## rupture of the Si–N linkage of Si(NH2)2(OH)–NHSiH3 (a molecular model of silicon nitride) by HF and H3O⁺ acting together in water, 3 further explicit waters, etchant at 1 mol/L, its parts already together, associative path
DLPNO-CCSD(T)/CBS//B3LYP-D4 plus ωB97M-V/SMD solvation results
remark: this method missed its lab check; probably overstates the barrier, as another protonated group would leave first; ωB97M-V's Si-N barriers are far below those from measured etch rates
Gibbs energy of activation at 25 °C taken as the largest increase from the reactants or any preceding minimum: 42.6 kJ mol⁻¹
log10 of the Eyring rate constant per bond (s⁻¹) at 25 °C and 1 M preassociated etchant: 5.3

## rupture of the Si–O bond of Si(OSiH3)(OH)2-OSiH3 (a molecular model of SiO2) on water attack assisted by 1,2-diaminoethane in aqueous medium, 3 further explicit waters, etchant at 1 mol/L, associative path
LC-ωPBE-D3(BJ)/SMD//B3LYP-D4 results
remark: this method missed its lab check
Gibbs energy of activation at 25 °C taken as the largest increase from the reactants or any preceding minimum: 58.2 kJ mol⁻¹
log10 of the pseudo-first-order Eyring rate constant per bond in s⁻¹ at 25 °C and 1 mol/L etchant: 2.6

## the aqueous cleavage of the Ge-Si bond of GeH(SiH3)F-SiH3 (a cluster model of SiGe) by water, 3 further explicit waters, in pure water, an alternative to the lowest path found, direct path with no adduct
r2SCAN-D4/SMD//B3LYP-D4 results
remark: this method missed its lab check; ωB97M-V's barriers for Ge and SiGe are far above those from measured etch rates
Gibbs energy of activation at 25 °C taken as the largest increase from the reactants or any preceding minimum: 156.8 kJ mol⁻¹

## rupture of the Si–N linkage of Si(NH2)3–NHSi(OH)3 (a molecular model of silicon nitride) by HF and H3O⁺ acting together in water, 3 further explicit waters, etchant at 1 mol/L, its parts already together, associative path
ωB97M-V/SMD//B3LYP-D4 results
remark: this method missed its lab check; probably overstates the barrier, as another protonated group would leave first; another path, with a much lower barrier, may be taken instead; ωB97M-V's Si-N barriers are far below those from measured etch rates
Gibbs energy of activation at 25 °C taken as the largest increase from the reactants or any preceding minimum: 73.5 kJ mol⁻¹
log10 of the Eyring rate constant per bond (s⁻¹) at 25 °C and 1 M preassociated etchant: -0.1

## solution-phase Si–F scission by H3PO4 (halogen-etched silicon model cluster Si(SiH3)3–F, water as solvent), 3 further explicit waters, etchant at 1 mol/L, associative path
ωB97M-V/SMD//B3LYP-D4 results
remark: this method missed its lab check
Gibbs energy of activation at 25 °C taken as the largest increase from the reactants or any preceding minimum: 61.3 kJ mol⁻¹
log10 of the pseudo-first-order Eyring rate constant per bond in s⁻¹ at 25 °C and 1 mol/L etchant: 2.0
log10 of the dilute-limit bimolecular TST rate constant per bond in M⁻¹ s⁻¹ at 25 °C: 2.0

## Si–Si bond scission by OH⁻ in water for the silicon model cluster Si(OH)3–SiH3, 4 further explicit waters, etchant at 1 mol/L, associative path
ωB97M-V/C-PCM//B3LYP-D4 results
remark: this method missed its lab check
Gibbs energy of activation at 25 °C taken as the largest increase from the reactants or any preceding minimum: 53.1 kJ mol⁻¹
log10 of the pseudo-first-order Eyring rate constant per bond in s⁻¹ at 25 °C and 1 mol/L etchant: 3.5

## the aqueous cleavage of the Si-O bond of Si(OH)3-OSiH3 (a cluster model of SiO2) by water, 2 further explicit waters, in pure water, associative path
PBE0-D3(BJ)/SMD//B3LYP-D4 results
remark: this method missed its lab check
Gibbs energy of activation at 25 °C taken as the largest increase from the reactants or any preceding minimum: 88.5 kJ mol⁻¹
per-bond log10 TST rate (rate in s⁻¹) in water alone at T = 25 °C: -2.7

## the aqueous oxidation of the Si-H bond of SiH(SiH3)2-H (a cluster model of silicon) by H2O2 with HCl, 3 further explicit waters, etchant at 1 mol/L, its parts already together, one-step oxidation
ωB97M-V/SMD//B3LYP-D4 results
remark: this method missed its lab check; probably too high, as this functional overestimates saddles with a long O-O bond
Gibbs energy of activation at 25 °C taken as the largest increase from the reactants or any preceding minimum: 140.3 kJ mol⁻¹
log10 of the Eyring rate constant per bond (s⁻¹) at 25 °C and 1 M preassociated etchant: -11.8

## aqueous cleavage of the Si-O bond of Si(CH3)3-OSi(OH)3 (a cluster model of a silylated oxide or low-k film) by H2SO4, 3 further explicit waters, etchant at 1 mol/L, its parts already together, direct path with no adduct
PBE0-D3(BJ)/SMD//B3LYP-D4 results
remark: this method missed its lab check
Gibbs energy of activation at 25 °C taken as the largest increase from the reactants or any preceding minimum: 105.6 kJ mol⁻¹
log10 of the Eyring rate constant per bond (s⁻¹) at 25 °C and 1 M preassociated etchant: -5.7

## the aqueous oxidation of the Si-Si bond of Si(SiH3)F2-SiH3 (a cluster model of silicon) by H2O2, 3 further explicit waters, etchant at 1 mol/L, multistep oxidation
PBE0-D3(BJ)/SMD//B3LYP-D4 results
remark: this method missed its lab check
Gibbs energy of activation at 25 °C taken as the largest increase from the reactants or any preceding minimum: 53.1 kJ mol⁻¹
log10 of the pseudo-first-order Eyring rate constant per bond in s⁻¹ at 25 °C and 1 mol/L etchant: 3.5

## Al-O bond breaking by H2O2(aq), without O-O scission, in Al2O3 modeled as an AlF2(H2O)-OAl(OH)2(H2O) cluster, 3 further explicit waters, etchant at 1 mol/L, a path on which the metal first binds the new group
LC-ωPBE-D3(BJ)/SMD//B3LYP-D4 results
remark: this method missed its lab check; the metal has fewer neighbors than in many solids, so may react far more easily than its film; the metal may hold too few waters; ωB97M-V's barriers on metals are below measured ones; forms with a further bridge, which can be much lower, were left out
Gibbs energy of activation at 25 °C taken as the largest increase from the reactants or any preceding minimum: 52.0 kJ mol⁻¹
log10 of the pseudo-first-order Eyring rate constant per bond in s⁻¹ at 25 °C and 1 mol/L etchant: 3.7

## the aqueous cleavage of the Si-N bond of Si(NHSiH3)(NH2)2-NH2 (a cluster model of silicon nitride) by acid hydrolysis with H3O⁺, 3 further explicit waters, etchant at 1 mol/L, associative path
PBE0-D3(BJ)/SMD//B3LYP-D4 results
remark: this method missed its lab check; ωB97M-V's Si-N barriers are far below those from measured etch rates
Gibbs energy of activation at 25 °C taken as the largest increase from the reactants or any preceding minimum: 27.1 kJ mol⁻¹
log10 of the pseudo-first-order Eyring rate constant per bond in s⁻¹ at 25 °C and 1 mol/L etchant: 8.1

## aqueous PO(OH)2-OSi(OH)3 + H2O reaction (P–O cleavage, cluster model of phosphosilicate glass), 3 further explicit waters, in pure water, a second alternative to the lowest path found, dissociative path
ωB97M-V/C-PCM//B3LYP-D4 results
remark: this method missed its lab check; rough, as a constrained structure stands in for a saddle
Gibbs energy of activation at 25 °C taken as the largest increase from the reactants or any preceding minimum: 169.0 kJ mol⁻¹

## aqueous cleavage of the Si-O bond of Si(CH3)(OH)2-OSiH3 (a cluster model of a low-k organosilicate) by NH2OH (by its O), 3 further explicit waters, etchant at 1 mol/L, associative path
ωB97M-V/C-PCM//B3LYP-D4 results
remark: this method missed its lab check
Gibbs energy of activation at 25 °C taken as the largest increase from the reactants or any preceding minimum: 101.0 kJ mol⁻¹
log10 of the pseudo-first-order Eyring rate constant per bond in s⁻¹ at 25 °C and 1 mol/L etchant: -4.9

## aqueous cleavage of the Si-O bond of Si(OCH3)2(CH=CH2)-OCH3 by OH⁻, 3 further explicit waters, etchant at 1 mol/L, associative path
ωB97M-V/SMD//B3LYP-D4 results
remark: this method missed its lab check
Gibbs energy of activation at 25 °C taken as the largest increase from the reactants or any preceding minimum: 69.3 kJ mol⁻¹
log10 of the pseudo-first-order Eyring rate constant per bond in s⁻¹ at 25 °C and 1 mol/L etchant: 0.7
log10 of the dilute-limit bimolecular TST rate constant per bond in M⁻¹ s⁻¹ at 25 °C: 0.7

## Ge-Ge bond breaking by NH3 in aqueous germanium etching (cluster model GeH2(GeH3)-GeH3), 3 further explicit waters, etchant at 1 mol/L, an alternative to the lowest path found, direct path with no adduct
PBE0-D3(BJ)/SMD//B3LYP-D4 results
remark: this method missed its lab check; rough, as a constrained structure stands in for a saddle; ωB97M-V's barriers for Ge and SiGe are far above those from measured etch rates
Gibbs energy of activation at 25 °C taken as the largest increase from the reactants or any preceding minimum: 151.8 kJ mol⁻¹